LAK on r²SCAN geometries run on glassy InGaZnO₄, Ga atom (bonded to 4 O; 2.80 Å from the defect) at interstitial H (charge +1; as a hydroxyl; nearest metals Zn at 2.3 Å, In at 2.5 Å, In at 2.6 Å, Ga at 2.8 Å and Zn at 3.0 Å) (remark: such values missed their lab check; a learned potential made the glass) finished: ⁷¹Ga C_Q = 11.6 MHz